First-principles data

YB6 [Pm-3m] by WC -> N(E) within ~0.4 eV of E$_{F}$ 0.121 states/eV per atom
trigonal TaMo$_{3}$S$_{4}$Se$_{4}$ [P3m1], substitutional As impurity at the Se site (site 2 of 4), with 8.33% arsenic by DFT (LDA) (remark: doubtful: the average over energy may be far from the value at the Fermi level itself, and can even change the other way) -> N(E) within ~0.4 eV of E$_{F}$ 0.314 states/eV per atom